First-principles data

With r²SCAN-D4//ωB97X-D3(BJ), we obtain for the gas-phase ion-pair formation e⁻ + Mo(NH2) → Mo⁺ + NH2⁻ + e⁻ (remark: not checked against measurements; a structure keeps a stray imaginary mode) a reaction threshold energy from thermochemistry at 0 K of 9.54 eV.

Calculations on the reaction B-C + H2O → B-OH + H-C of one molecule with one B-C bond in amorphous SiBCN with 8% H (modelled as Si28B24N54C8H10) (at one 1.59 Å bond picked for a low transition state, with the attacked B bonded to 2 N and 1 C, and the leaving C to 3 B and 1 Si at angles of 99°, 116° and 126° to the bond) with r²SCAN on r²SCAN+rVV10 geometries (remark: not checked against measurements; the glass is a bond-switching model; this glass's gap and easiest reactions may be those of defects) yield an E(pre-reaction complex) − E(empty glass) − E(free molecule) of -0.86 eV.

Calculations on the bcc Mo(110) / 6 atomic planes of O-terminated monoclinic MoO2(010) / bcc Mo(110) junction (stack listed bottom to top, 12:3:12 surface unit cells, maximum strain 2.8%, twist between close-packed rows of successive crystals 12° then 12°) with DFT-r2SCAN (remark: an idealized interface; a layer is distorted or partly rebuilt; a lower structure may exist) yield an interlayer spacing between the lower Mo and the MoO₂ of 1.30 Å, a shortest interfacial Mo-O distance, bottom Mo to MoO₂ of 2.02 Å and a shortest Mo-Mo distance (between the lower Mo and the MoO2) of 2.59 Å.

Calculations on an O atom (bonded to 1 In, 1 Ga and 1 Zn; 2.19 Å from the defect) at an O vacancy holding one H (charge -1; as H on metal; the missing O was bonded to 1 Ga and 3 Zn; nearest metals Ga at 1.7 Å, Zn at 1.8 Å, Zn at 2.1 Å, Ga at 3.7 Å and In at 3.7 Å) in a-InGaZnO₄ (low density, 4.75 g/cc) with DFT-r2SCAN (remark: such values missed their lab check; a learned potential made the glass; it may ionize in a larger cell; metals trap two of the electrons, and in HSE06 such forms are almost never as stable as charge +1) yield a ¹⁷O quadrupolar coupling constant C_Q of 4.87 MHz and an EFG tensor asymmetry of 0.73.

With B2GP-PLYP-D3(BJ)//ωB97X-D3(BJ), we obtain for gaseous Ru(dmbd)(CO) (name: carbonyl(2,3-dimethylbutadiene)ruthenium) (remark: not checked against measurements) an IE_v of 7.44 eV, an adiabatic ionization energy (AIE) of 6.92 eV, an E(neutral) − E(anion) with both at the neutral equilibrium geometry of 0.48 eV, an EA_ad of 0.79 eV and an anion VDE of 0.99 eV.

With optB88-vdW//rev-vdW-DF2, we obtain for the decomposition step of surface-bound cyclic CH(O)CHCHCHCH to cyclic CCHCH(O)CHCH plus adsorbed H on Mo(321) (remark: the same calculation in rev-vdW-DF2 missed its lab check) an activation energy from the adsorbed reactant of 0.91 eV.

With PBE0-D3(BJ), we obtain for the gas-phase reaction Zr(OEt)4 → Zr(OEt)3 + OEt a reactant Zr-O distance to the leaving group of 1.927 Å, a summed Wiberg-Mayer bond order to the departing ligand of 0.95, a relaxed force constant of the dissociating bond of 367 N/m, a net charge on the dissociating ligand in the undissociated reactant from Bader analysis of -0.66 e and a ΔE_elec for dissociation into unrelaxed fragments of 497 kJ mol⁻¹.

Calculations on the reaction Cu(Me-amd)* + H* → Cu* + HMe-amd* on Al-terminated θ-CuAl2(001) (HMe-amd: N,N'-dimethylacetamidine, Me-amd: N,N'-dimethylacetamidinate) with harmonic transition-state theory on optB88-vdW//rev-vdW-DF2 (remark: the same calculation in rev-vdW-DF2 missed its lab check on barriers; the surface itself rearranges; only an estimate, as no saddle converged) yield a log10 of the forward rate coefficient in s⁻¹ per surface site at 200 °C, for unit coverages of the reactants of -0.6, a log10 of the forward rate coefficient in s⁻¹ per surface site at 300 °C, for unit coverages of the reactants of 1.6, a log10 of the forward rate coefficient in s⁻¹ per surface site at 400 °C, for unit coverages of the reactants of 3.2 and a log10(k_rev/s⁻¹) at 300 °C, per site at unit coverages of 3.4.